Simulation summary

Formula & Space group & Method & Remark & Mixing energy relative to MgIn$_2$SnO$_6$ and MgAl$_2$SnO$_6$ in the R3 structure [meV per atom] \\
\hline
MgAlInSnO$_6$ & R3 & DFT (LDA) & doubtful: it includes the strain energy of another functional's geometry & 13.62 \\